DFT results

formula; case; theory; remark; Ti 2p3/2 BE (vs. E_vac of the adsorbate-free surface, one-point calibration to experiment) [eV]
bare rutile TiO2(110); "surface Ti atom (bonded to 5 O, and to S of the adsorbate; 1.0 Å below the adsorbate-free surface's top heavy atom) beside the adsorbed product of the step H2S → SH* + H* (H2S dissociates at a bond to H), coverage 0.87 per nm²"; PBEsol ΔSCF on r2SCAN+rVV10 geometries; "its lab check passed, but had no case like this; its calibration, in a metal, may not carry over; the product may have lower forms; less sure for a transition metal in a compound"; 463.23